DFT results

r2SCAN+D3(BJ) predicts that a sheet of orthorhombic PdF4 (#64) (1 layer) has a DOS near EF (about ±0.2 eV) of 0.478 states/eV per atom.
r2SCAN+SOC predicts that tetragonal La2O (#123) has a DOS near EF (about ±0.2 eV) of 0.923 states/eV per atom and an average Fermi velocity of 4.146 10⁵ m/s.